* cobalt aluminide (CoAl) (space group Pm-3m, no. 221), under negative hydrostatic pressure: r2SCAN (remark: run without spin, though a magnetic state lies lower at the highest stress) d(Co–Al) of the most stretched bond at mean linear strain ε = 10% 2.686 Å, d(Co–Al) of the most stretched bond at mean linear strain ε = 12% 2.735 Å, d(Co–Al) of the most stretched bond at mean linear strain ε = 14% 2.784 Å, d(Co–Al) of the most stretched bond at mean linear strain ε = 16% 2.833 Å, d(Co–Al) of the most stretched bond at mean linear strain ε = 18% 2.882 Å, d(Co–Al) of the most stretched bond at mean linear strain ε = 20% 2.930 Å